DFT results

Calculations on cyclo[CCCH2CH2CCHCH2CH2] adsorbed on Ir(211) with rev-vdW-DF2 yield a net Bader charge on the adsorbate of -0.40 e, a work function change on adsorption (one adsorbate per 1.09 nm²) of -1.04 eV and a highest harmonic wavenumber of the adsorbate of 3014 cm-1.

Calculations on BuNH2 adsorbed on amorphous SiO2 with 4.1 OH per nm² (coverage 0.69 per nm², intact) with r2SCAN+rVV10 (remark: one small patch, and a learned potential made the glass; the surface is metastable, as it has a lower form) yield a net Bader charge on the adsorbate of 0.14 e and a vacuum level shift on adsorption of -0.08 eV.

With r2SCAN+rVV10, we obtain for B2H6(ads) on bare monoclinic-phase ZrO2(-111) (coverage 0.75 per nm², intact) (remark: at best metastable, as a reacted form is lower in r2SCAN+rVV10) a net Bader charge on the adsorbate of 0.01 e and a vacuum level shift on adsorption of -0.22 eV.

With rev-vdW-DF2, we obtain for NH3 adsorbed on the Mo(110) surface precovered with 6.2 × 10^14 Br atoms/cm² (1.12 nm² cell) a net Bader charge on the adsorbate of 0.07 e, a work function change on adsorption of -0.30 eV and a highest harmonic wavenumber of the adsorbate of 3416 cm-1.